Q: What does PBEsol give for Mg3BN3 [P4/mmm] ((100) in-plane biaxial strain of +0.75%)?
A: The lowest optical phonon at the zone centre (negative if imaginary) is 144.7 cm⁻¹.

Q: What does PBEsol give for V5CuOs4 [P4/mmm]?
A: The lowest optical phonon at the zone centre (negative if imaginary) is 60.18 cm⁻¹.

Task: estimate the r²SCAN result for Ir2PdSi2 [P-3m1].
Answer: lowest optical phonon at the zone centre (negative if imaginary) 112.5 cm⁻¹

Task: estimate the PBEsol result for Ag3Ru4W [I4/mmm].
Answer: lowest optical phonon at the zone centre (negative if imaginary) 80.71 cm⁻¹